HSE06 at r²SCAN's lattice run on zinc-blende SiGe [F-43m], P on Ge's site next to a vacancy of Si, an ordered alloy, charge -1, C3v symmetry, local vibrational mode: the only one, 2-fold degenerate (remark: the ground state's spin is unsure; another spin is lower in r2SCAN) finished: harmonic frequency calculated in the 64-atom host supercell with one k-point = 445 cm^-1
r²SCAN+rVV10 run on α-cristobalite SiO2(101) with 4.9 single silanols per nm², band of the Hf-O stretch of OH bonded to Hf (one mode per cell) at the reacting site before the step Hf-O-H* + Hf(NMe2)4 → Hf-O-Hf(NMe2)3* + HNMe2 (earlier: HfCl4 binds at O-H and loses Cl as HCl, then H2O replaces the grafted group's Cl with OH, releasing HCl (three times)), 1.6 nm² cell (remark: such values missed their lab check in r2SCAN+rVV10; less sure, as it couples to atoms that were held) finished: harm. freq. = 702 cm^-1, harmonic frequency with H replaced by D = 678 cm^-1